Computed values

With SG4, we obtain for LuNiIn2 [Cmcm, no. 63] (biaxial ε∥ = -1.2%, (001) plane) a density of states within about 0.2 eV of the Fermi energy of 0.430 states/eV per atom.

Calculations on IrCu3Al4 [Cmmm, no. 65] with vdW-DF2 yield a density of states within about 0.2 eV of the Fermi energy of 0.229 states/eV per atom.

With LDA, we obtain for Hf2CoIr2NiAl2 [P-4m2, no. 115] a density of states within about 0.2 eV of the Fermi energy of 0.622 states/eV per atom, a spin polarization ratio near the Fermi energy of -1.69 % and a highest spin moment of any atom of 0.772 Bohr magnetons.

Calculations on La4NiPdN4 [Cmmm, no. 65] (biaxial ε∥ = +1.2%, (001) plane) with r2SCAN (remark: doubtful: the average over energy may be far from the value at the Fermi level itself, and can even change the other way) yield a density of states within about 0.2 eV of the Fermi energy of 0.146 states/eV per atom.

With LDA, we obtain for RhAg2Cu2Al5 [Cm, no. 8] a density of states within about 0.2 eV of the Fermi energy of 0.284 states/eV per atom.

With vdW-DF, we obtain for SrHgAs [P-6m2, no. 187] a density of states within about 0.2 eV of the Fermi energy of 0.735 states/eV per atom and a mean carrier speed at the Fermi energy of 4.382 10⁵ m/s.

Calculations on InSbSTe2 [Cm, no. 8] with MS1 (remark: doubtful: it relaxed to a cell whose proportions differ from the given one's by over 8%) yield a density of states within about 0.2 eV of the Fermi energy of 0.480 states/eV per atom.

Calculations on RhCo5 [P-62m, no. 189] with r2SCAN+rVV10 yield a density of states within about 0.2 eV of the Fermi energy of 0.739 states/eV per atom, a spin polarization ratio near the Fermi energy of -70.46 % and a highest spin moment of any atom of 1.932 Bohr magnetons.

Calculations on Mn2Fe3Al4 [P-3m1] with HSE06 (remark: doubtful) yield a density of states within about 0.2 eV of the Fermi energy of 0.196 states/eV per atom, a spin polarization ratio near the Fermi energy of 18.24 % and a highest spin moment of any atom of 3.490 Bohr magnetons.

Calculations on Ni2AuIn [P4/mmm, no. 123] with TASK yield a density of states within about 0.2 eV of the Fermi energy of 0.264 states/eV per atom and a mean carrier speed at the Fermi energy of 4.678 10⁵ m/s.

With SCAN+rVV10, we obtain for Tl2Sc2As2O [I4/mmm] (on the lattice of K2Sc2As2O) a density of states within about 0.2 eV of the Fermi energy of 0.130 states/eV per atom.

Calculations on In2Ga2N3As [P3m1, no. 156] (uniaxial strain ∥ [0001]: +0.8%) with PBEsol yield a density of states within about 0.2 eV of the Fermi energy of 0.098 states/eV per atom, an E_strain of 0.494 meV atom⁻¹ and a uniaxial stress (tension positive) of 1.317 GPa.